Computed values

crystal	symmetry	method	incompressibility [GPa]
TaNb4C5	Amm2, #38	PET-OMat-S (machine-learned potential)	266